{"formula": "FeAl2I8", "sg": "C2/m", "xc": "r²SCAN+U+rVV10", "mean Fe Bader volume [Å3]": 13.4, "mean Al Bader volume [Å3]": 6.8, "mean I Bader volume [Å3]": 49.3}
{"formula": "Fe2SbSe3", "sg": "Pm", "xc": "r2SCAN", "zz component of the Sb electric-field-gradient tensor in its principal axis system [×10²¹ V/m²]": 22.7, "Sb-site field-gradient asymmetry parameter": 0.62, "Sb NQCC (absolute value) [MHz]": 297, "Sb NQR frequency ν_NQR (highest line) [MHz]": 83.9}
{"formula": "MnCrTiO6", "sg": "P42nm", "xc": "r²SCAN+U", "oxygen 2p occupation number per atom": 4.9, "occupied O 2p band center relative to the valence band maximum [eV]": -3.41}
{"formula": "Zr2FeCo", "sg": "P4/mmm", "xc": "r2SCAN", "Re(ε) at 633 nm": 6.2, "imaginary permittivity ε″ at 633 nm": 23}
{"formula": "YbGeF7", "sg": "P21", "xc": "r2SCAN", "zz component of the Ge electric-field-gradient tensor in its principal axis system [×10²¹ V/m²]": -2.11, "Ge-site field-gradient asymmetry parameter": 0.77, "Ge NQCC (absolute value) [MHz]": 10.0, "Ge NQR frequency ν_NQR (highest line) [MHz]": 1.59}
{"formula": "Zr2Co2In", "sg": "Cmmm", "xc": "r2SCAN", "shortest Co–Co bond length [Å]": 2.41, "Zr–Co nearest-neighbor distance [Å]": 2.68, "Co–In nearest-neighbor distance [Å]": 2.71}
{"formula": "Ti3Ni7", "sg": "P-1", "xc": "r2SCAN", "⟨q_Bader⟩(Ti) [e]": 1.44, "⟨q_Bader⟩(Ni) [e]": -0.62}
{"formula": "Ca2HfSnN4", "sg": "P2/m", "xc": "r²SCAN shifted to the HSE06 gap", "refractive index (589 nm, 3° from c)": 2.62, "refractive index at 589 nm for light polarized almost perpendicular to the bc plane": 2.83, "nb(589 nm)": 2.89}
{"formula": "Ba2AgSn3", "sg": "Fmmm", "xc": "r2SCAN", "elastic constant C11 [GPa]": 88.7, "elastic constant C12 [GPa]": 17.0, "elastic constant C13 [GPa]": 35.5, "elastic constant C22 [GPa]": 52.9, "elastic constant C23 [GPa]": 15.4, "elastic constant C33 [GPa]": 95.5}
{"formula": "Na3U3NpN8", "sg": "R-3m", "xc": "r²SCAN shifted to the HSE06 gap", "static refractive index n(0)": 2.43, "electronic part of the relative permittivity (εel)": 5.89, "n(589 nm)": 2.56, "static electronic birefringence": 0.544, "birefringence at 589 nm": 0.631, "direct optical absorption onset E_onset at 1 μm⁻¹ [eV]": 2.56}
{"formula": "CsNaCdCl4", "sg": "P21/m", "xc": "HSE06", "theoretical band gap [eV]": 5.26}
{"formula": "MgSnAsP", "sg": "I212121", "case": "119Sn Mössbauer spectroscopy", "xc": "r²SCAN+rVV10", "Sn Mössbauer isomer shift with respect to CaSnO3 or SnO2 [mm/s]": 1.65, "QS(Sn) [mm/s]": 0.07, "zz component of the Sn electric-field-gradient tensor in its principal axis system [×10²¹ V/m²]": -0.82, "Sn-site field-gradient asymmetry parameter": 0.42}
{"formula": "Rb2ZnO2", "sg": "P21/c", "xc": "r²SCAN + spin-orbit coupling", "spin-orbit-induced spin splitting in the valence band [meV]": 0.00, "spin-splitting coefficient αVB [eV Å]": 0.00, "spin splitting ΔCB [meV]": 0.00, "conduction-band spin-splitting constant α [eV Å]": 0.00}
{"formula": "BaMg2FeH8", "sg": "P-3m1", "xc": "r2SCAN", "mean Ba Bader volume [Å3]": 26.0, "mean Mg Bader volume [Å3]": 5.5, "mean Fe Bader volume [Å3]": 11.5, "mean H Bader volume [Å3]": 9.3}
{"formula": "Fr2NaAsO4", "sg": "P21/m", "xc": "r2SCAN", "conduction-band density-of-states effective mass [m0]": 0.34, "effective density of states in the conduction band at room temperature [per cm³]": 4.9e+18, "energy separation between the two lowest conduction bands [eV]": 1.73, "hole eff. mass [m0]": 8.0, "DOS effective mass m*_DOS (holes) [m0]": 16, "hole effective density of states (Nv) at room temperature [per cm³]": 1.6e+21}
{"formula": "BaPdCuSb2", "sg": "P4/nmm", "xc": "r2SCAN", "wavelength of the reflectance dip [nm]": 550, "dip reflectance [%]": 31}
{"formula": "Sc3P2Se", "sg": "I4/mmm", "xc": "r2SCAN", "mean Sc Bader volume [Å3]": 10.8, "mean P Bader volume [Å3]": 27.9, "mean Se Bader volume [Å3]": 27.5}
{"formula": "zinc blödite (Na2Zn(SO4)2·4H2O)", "xc": "r2SCAN", "conduction-band effective mass [m0]": 0.53}
{"formula": "LaYPd3", "sg": "Cmcm", "xc": "r2SCAN", "wavelength of the reflectance dip [nm]": 660, "dip reflectance [%]": 43}
{"formula": "AgCu2SnF8", "sg": "C2/m", "xc": "r²SCAN+U", "Cu–F nearest-neighbor distance [Å]": 1.93, "Sn–F nearest-neighbor distance [Å]": 1.98, "Ag–F nearest-neighbor distance [Å]": 2.26}
{"formula": "HfZr2NiRh2In3", "sg": "Amm2", "xc": "r2SCAN", "L* (CIELAB colour)": 78, "color coordinate a*": -3, "CIE 1976 b* coordinate": 3, "colour coordinate C* (CIELAB)": 4}
{"formula": "NaDyS2", "sg": "R-3m", "xc": "r2SCAN", "remark": "4f levels left out", "theoretical smallest direct band-gap energy Eg,dir [eV]": 3.47}
{"formula": "IrZn2Si", "sg": "P63/mmc", "xc": "r2SCAN", "wavelength of the reflectance dip [nm]": 690, "dip reflectance [%]": 37}
{"formula": "Cs2NaAsF6", "sg": "Fm-3m", "xc": "r2SCAN", "conduction-band density-of-states effective mass [m0]": 9.4, "effective density of states in the conduction band at room temperature [per cm³]": 7.2e+20, "energy separation between the two lowest conduction bands [eV]": 0.00, "hole eff. mass [m0]": 6.5, "DOS effective mass m*_DOS (holes) [m0]": 18, "hole effective density of states (Nv) at room temperature [per cm³]": 1.8e+21}
{"formula": "Ca4PtBi", "sg": "C2/c", "xc": "r2SCAN", "R(450 nm) [%]": 36, "R(550 nm) [%]": 36, "R(633 nm) [%]": 34, "R(650 nm) [%]": 35}
{"formula": "indium(II) oxide", "sg": "I4/mmm", "xc": "r2SCAN", "incompressibility [GPa]": 96}
{"formula": "LiBa4CuO4(CO3)2", "sg": "I-42m", "xc": "r2SCAN", "G-modulus [GPa]": 37.0, "Young's modulus E [GPa]": 95.7, "Poisson ratio (ν)": 0.29, "volumetric mass density [g/cm^3]": 5.27, "bulk modulus [GPa]": 76.7, "universal anisotropic index": 0.28}
{"formula": "zinc selenite", "sg": "Pnma", "xc": "r²SCAN shifted to the HSE06 gap", "index of refraction along a at a wavelength of 589 nm": 1.97, "nb(589 nm)": 2.13, "refractive index along the c axis at 589 nm": 2.11}
{"formula": "CuIn2AsTe2", "sg": "I-4m2", "xc": "r²SCAN+rVV10", "conduction-band density-of-states effective mass [m0]": 0.027, "effective density of states in the conduction band at room temperature [per cm³]": 1.1e+17, "energy separation between the two lowest conduction bands [eV]": 1.33, "hole eff. mass [m0]": 0.47, "DOS effective mass m*_DOS (holes) [m0]": 1.1, "hole effective density of states (Nv) at room temperature [per cm³]": 2.7e+19}
{"formula": "AcAu3Sc4O12", "sg": "Im-3", "xc": "r2SCAN", "distance to the convex hull [meV per atom]": 0.0, "E_coh [eV atom⁻¹]": 5.70, "volumetric mass density [g/cm^3]": 8.06, "DFT+SOC formation energy [eV atom⁻¹]": -2.515}
{"formula": "Y2NiRhAl", "sg": "Imm2", "xc": "r2SCAN", "Y 4d PDOS at EF (states/eV/Y atom)": 0.75, "Ni 3d PDOS at EF (states/eV/Ni atom)": 0.52, "Rh 4d PDOS at EF (states/eV/Rh atom)": 0.48, "Al 3p PDOS at EF (states/eV/Al atom)": 0.85}
{"formula": "BaSrSn2Sb", "sg": "Imm2", "xc": "r²SCAN+rVV10", "density of states at the Fermi level with spin-orbit coupling [per eV per atom]": 0.36}